DFT results

* diamond(111), with one H on each top C atom, after adsorbing 2.3 O per nm², cell area 0.88 nm²: r²SCAN+rVV10 (remark: from a provisional projection) ⟨ICOHP⟩ of intact C–C back bonds, before modification, surface C sites taking up 1 added O -10.78 eV, ICOHP_avg,after of retained C–C back bonds for surface C coordinated by 1 added O -10.71 eV